Calculated properties

harmonic transition-state theory on rev-vdW-DF2 gives the reaction Al(CH3CH(CH2)CH3)3* → Al(CH3CH(CH2)CH3)2* + CH3CH(CH2)CH3* on Al-terminated θ-CuAl2(001) precovered with 2.7 (Cp) per nm² (surface cell area 1.83 nm²) (remark: this method missed its lab check on clean surfaces' barriers; the barrier may be too high, as the path starts above the reactants' lowest state; a lower path, on which other bonds change too, may exist; may be too fast, as any rise to the separated fragments isn't counted) a log10(k_f/s⁻¹) at 200 °C of -4.8, a log10(k_f/s⁻¹) at 300 °C of -1.8, a log10(k_f/s⁻¹) at 400 °C of 0.3 and a log10 of the reactive sticking coefficient at 300 °C, neglecting site blocking by the layer of -11.1.